Calculated properties

[r²SCAN+rVV10//rev-vdW-DF2] the reaction H2O* → OH* + H* on Ru(10-15) precovered with 2.2 tmm per nm², 1.35 nm² cell, tmm: trimethylenemethane (remark: the same calculation in rev-vdW-DF2 missed its lab check on clean surfaces' barriers; the layer has a lower arrangement that the search missed; counts from the reactant's rearranged layer; the search may have missed a lower arrangement of the layer; any barrier to entering the layer is left out): saddle-point energy with respect to the gaseous reactant = -0.01 eV